formula & case & functional & remark & 0 K thermochemical threshold energy [eV] \\
\hline
gas-phase electron-impact dissociative ionization e + Fe(CO)₃(NH₃) → Fe(CO)₂(NH₃)⁺ + CO + 2e & - & r2SCAN-D4//ωB97X-D3(BJ) & not checked against measurements & 8.43 \\
the gas-phase dissociative electron attachment e⁻ + Si2H3 → SiH2Si + H⁻ & parent molecule: disilenyl radical & ωB97M-V//ωB97X-D3(BJ) & not checked against measurements & 2.01 \\